Computed values

r2SCAN gives orthorhombic LaAu4Si2 (Cmmm) a mean Bader basin volume (La) of 20.6 Å³, a mean Bader basin volume (Au) of 21.0 Å³ and a mean Bader basin volume (Si) of 14.6 Å³.

r2SCAN+rVV10 gives NaYTeS (R3m) a mean Bader basin volume (Na) of 9.7 Å³, a mean Bader basin volume (Y) of 15.4 Å³, a mean Bader basin volume (Te) of 45.3 Å³ and a mean Bader basin volume (S) of 35.5 Å³.